Calculated properties

Task: estimate the OFR2 result for the Al-Ru compound Al$_2$Ru (P4/mmm).
Answer: volume 16.6 Å3/atom

Task: estimate the r²SCAN result for RaAgSF (P4/nmm).
Answer: B$_0$ 56 GPa

Q: What does LAK give for BaPbAu$_2$As$_2$ (barium lead gold arsenide) (P$\bar{3}$m1)?
A: The density of states N(E) averaged over approximately E$_F$ ± 0.2 eV is 0.131 states/eV per atom.

Q: What does HSE06+D3(BJ) give for C$_8$H$_{10}$P$_2$ (P2$_1$/c) (pressurized to 2 GPa) (remark: doubtful)?
A: The hole effective mass (harmonic mean over directions) is 2.483 m_0.